compound, case, functional, remark, Zr interstitial(cy) migration barrier along [-101] [eV], Zr interstitial(cy) migration barrier along [1-21] [eV]
in-plane Zr diffusion at the Cu(111)/TiN(111) coincidence interface (N-terminated TiN), "4:3 supercell match, relative rotation 30°, with the strain (-2.4% and -2.4%) applied to TiN", PBEsol, the same calculation in r2SCAN missed its lab check; an idealized interface; may depend on the cell's width, 1.66, 1.66